First-principles data

The reaction MoCl5 → MoCl4* + Cl* at a full inhibitor layer of 1,2-ethanedithiol (bound by ethanedithiol → C2H4* + 2 S* + H2; 2.0 per nm²), less one molecule per cell, on bare (110) face of tungsten (1.48 nm² surface unit cell, gas-phase pressure of 10 Pa) was studied in transition-state theory on r2SCAN+rVV10 (remark: not checked against measurements; the inhibitors move aside, over an unknown barrier; with estimated vibrations), where its log10 of net reaction events per site per second at 250 °C, disregarding competing reactions equals 4.1, its log10 of net reaction events per site per second at 400 °C, disregarding competing reactions equals 4.1 and its log10 of net reaction events per site per second at 550 °C, disregarding competing reactions equals 4.0.
The reaction Si-Si + H2O → Si-OH + H-Si of one molecule with one Si-Si bond in silicon-rich hydrogenated amorphous silicon nitride (SiN:H) with 13% H (modelled as Si52N56H16) (at one 2.34 Å bond picked as typical, with the attacked Si bonded to 3 N and 1 Si, and the leaving Si to 2 N and 2 Si at angles of 98°, 118° and 121° to the bond) was studied in r2SCAN on r2SCAN+rVV10 geometries (remark: the same calculation in r2SCAN+rVV10 missed its lab check on reaction energies; the glass is a bond-switching model), where its ΔrE relative to the infinitely separated molecule and glass, negative if exoergic equals 0.38 eV.
a V_O + NH complex near the a-Al2O3/a-InGaZnO4 interface (within non-crystalline InGaZnO4, 1.5 Å from interface no. 1) was studied in TASK (remark: one site in one model; the glass itself may hold the carrier; the same calculation in HSE06 missed its lab check), where its +2/0 CTL referenced to the VBM of amorphous InGaZnO4 equals 0.72 eV.
Ge on As's site in zinc-blende GaAs (F-43m) (charge -1, no free-carrier scattering, 1e20 defects/cm³) was studied in HSE06 (partly with r2SCAN force constants) + T-matrix and Boltzmann transport (remark: the same calculation in r2SCAN missed its lab check on dopants that give free carriers; the defect's scattering is probably a little low; the change in the bonds probably reaches beyond the atoms calculated), where its κL (300 K, defect IFC perturbation only) equals 42.9 W/(m·K).
β-phase Si3N4(0001) with 6.0 NH2 and 6.0 NH per square nanometre and WOCl4 adsorbed on it (molecularly adsorbed at 0.67 per nm²) was studied in HSE06-D3//r2SCAN+rVV10 (remark: not checked against measurements; the gap nearly closes, so it's sensitive to the cell and method), where its adsorption energy E_ads (negative = exothermic) equals -1.47 eV.
The reaction Si-O + HCl → Si-Cl + H-O of one molecule with one Si-O bond in Si32C16O48H32 supercell representing OSG (SiCOH) with one CH2 bridge per three oxygen bridges (in the reactant complex for cleavage of one typical Si–O bond (length 1.62 Å, Si–O–Si angle 144°, Si center bound to 4 O, departing O to 2 Si)) was studied in r2SCAN+rVV10 (remark: the glass is a bond-switching model), where its separation between the Si under attack and the departing O equals 1.62 Å, its Si(attacked)–Cl(molecule) distance equals 4.69 Å, its distance between the Cl of the molecule and the transferred H equals 1.30 Å and its r(leaving O···transferred H) equals 4.65 Å.
a Si dangling bond (backed by three Si) near the interface of HfO2 on Si(001) (0.7 Å into the Si from interface 2, the lower (001) face of Si against HfO2, total charge +1, reaction: Si-H + H on an anion → bare Si + H2) was studied in r2SCAN + harmonic transition-state theory (remark: one path at one site in one model; may include a change elsewhere in the stack; only H's modes are counted, with one too many at the saddle; no tunnelling; the same calculation in HSE06 missed its lab check), where its KIE (kH/kD) of the forward reaction at 125 °C equals 2.2 and its KIE (kH/kD) of the forward reaction at 400 °C equals 1.4.
An In atom (with a share of the trapped electrons; neighbours O at 2.13, 2.17, 2.39 and 2.42 Å; nearest metal Zn at 2.63 Å; 2.0 Å from the defect) at an O vacancy (charge 0; the missing O was bonded to 3 In and 1 Zn; nearest metals Zn at 1.5 Å, In at 2.0 Å, In at 2.4 Å, In at 2.7 Å and In at 3.4 Å) in a-In–Ga–Zn–O with cation ratio In:Ga:Zn = 3:1:2 was studied in r²SCAN (remark: not checked against measurements; a learned potential made the glass; includes a lasting rearrangement of the glass; with the core hole its sign may differ), where its In 1s binding energy shift without final-state effects, relative to the In average in the defect-free film equals 0.18 eV and its initial-state In 1s core-level binding energy shift relative to the same atom in the defect-free structure equals 0.23 eV.
Within transition-state theory on r2SCAN+rVV10, the reaction [C4H9S]* + HfCp(NMe2)3 → NMe2* + [C4H9S]Hf(C5H5)(NMe2)2 (HfCp(NMe2)3 = (cyclopentadienyl)tris(dimethylamido)hafnium) at a full inhibitor layer of butanethiol (bound by BuSH → C4H9S* + ½ H2; 6.1 per nm²) on bare (111) face of copper (1.48 nm² surface unit cell, gas-phase pressure of 10 Pa) (remark: not checked against measurements; a structure isn't fully relaxed; a surface atom is drawn up, over an unknown barrier; an inhibitor lifts off the surface, over an unknown barrier; from a constrained structure, not a true saddle; with estimated vibrations) is found to have a log10(A / s⁻¹) for the reaction from the adsorbed state at 250 °C of 12.7 and a base-10 logarithm of the unimolecular rate constant from the adsorbed state in s⁻¹ at 250 °C of -22.5.
Si on P's site in zinc-blende AlP (F-43m) (charge -1, no free-carrier scattering, 1e20 defects/cm³) was studied in HSE06 (partly with r2SCAN force constants) + T-matrix and Boltzmann transport (remark: the same calculation in r2SCAN missed its lab check on dopants that give free carriers; the defect's scattering is probably a little low; the change in the bonds probably reaches beyond the atoms calculated), where its defect contribution to the mean phonon scattering rate at 1 THz equals 0.014 ns⁻¹, its defect contribution to the mean phonon scattering rate at 1.5 THz equals 0.077 ns⁻¹, its defect contribution to the mean phonon scattering rate at 2 THz equals 0.27 ns⁻¹, its defect contribution to the mean phonon scattering rate at 3 THz equals 2.6 ns⁻¹, its defect contribution to the mean phonon scattering rate at 4 THz equals 23 ns⁻¹ and its defect contribution to the mean phonon scattering rate at 6 THz equals 29 ns⁻¹.
Within RPBE on r2SCAN geometries, one impact of a neutral 25 eV Ar atom on Si(100)-(2×1), with one Br on each dimer atom (incident along the normal, on a line that passes 0.93 Å from Br 2.1 Å above the top and 0.70 Å from Si at the top, slab at 0 K, at the moment of the greatest force on the projectile) (remark: not checked against measurements; one trajectory, not a mean) is found to have a system potential energy measured from that of the unperturbed target and the free projectile of 13.29 eV.
Ir substituting for Ta in amorphous Ta36Si14N50 (averaged over sites) was studied in PBEsol on r2SCAN geometries (remark: not checked against measurements; a learned potential made the glass; only 1 site gave a value), where its E_f of the substitutional defect relative to bulk Ir and bulk Ta equals 1.63 eV.
The reaction [C4H9S]* + Zr(NMe2)4 → NMe2* + [C4H9S]Zr(NMe2)3 (Zr(NMe2)4 = tetrakis(dimethylamido)zirconium) at a full inhibitor layer of butanethiol (bound by BuSH → C4H9S* + ½ H2; 5.6 per nm²) on bare TiN(100) (1.78 nm² cell, gas at 10 Pa) was studied in transition-state theory on optB88-vdW//r2SCAN+rVV10 (remark: not checked against measurements; from a constrained structure, not a true saddle; the final products' energy is unknown; the reference layer relaxed to a lower form; with estimated vibrations), where its log10 of net reaction events per site per second at 150 °C, disregarding competing reactions equals -76.7, its log10 of net reaction events per site per second at 250 °C, disregarding competing reactions equals -63.5 and its log10 of net reaction events per site per second at 350 °C, disregarding competing reactions equals -54.5.
the aqueous reaction HF + H15FSi10 (SMILES F[Si]12[SiH2][SiH]3[SiH2][SiH]([SiH2][SiH]([SiH2]3)[SiH2]1)[SiH2]2) → H16F2Si10 (SMILES F[Si]1(F)[SiH2][SiH]2[SiH2][SiH]([SiH3])[SiH2][SiH]([SiH2]2)[SiH2]1) (undissociated molecules at 1 mol/L in pure water, no explicit solvent) was studied in ωB97M-V/SMD//B3LYP-D4 (remark: checked against only a few measurements; the continuum hydrates HF too weakly), where its Gibbs free energy of reaction at 25 °C equals -88.4 kJ/mol and its Eel(products) − Eel(reactants) equals -114.7 kJ/mol.
A Si atom (in C3H9Si; bonded to 3 C, and to Si of the surface) of reacted SiMe3Cl (split into C3H9Si (on Si and Ti) and Cl (on Ti)) on bare C54-phase TiSi2(001) (adsorbed at an areal density of 0.64/nm²) was studied in RPBE ΔSCF on r2SCAN+rVV10 geometries (remark: its lab check passed, but had no case like this; the thin slab distorts; the surface is metastable, as it has a lower form; other products may be lower), where its EB(Si 2p3/2) (EF = 0, calibrated to one experimental line) equals 100.07 eV and its ΔBE(Si 2p3/2) vs. the substrate peak equals 1.00 eV.
a cluster of 5 Rh atoms on the bare MgO(100) surface (most favorable stacked or standing-up configuration) was studied in r2SCAN+rVV10, where its minimum Rh–Rh distance within the cluster equals 2.40 Å, its d_min(O_surf) equals 2.23 Å, its Bader charge transfer from the cluster to the support (positive when the cluster loses electrons) equals -0.55 e, its μ_spin(cluster), Hirshfeld equals 4.5 Bohr magnetons and its adhesion energy relative to the free cluster frozen in its supported geometry (positive = bound) equals 4.20 eV.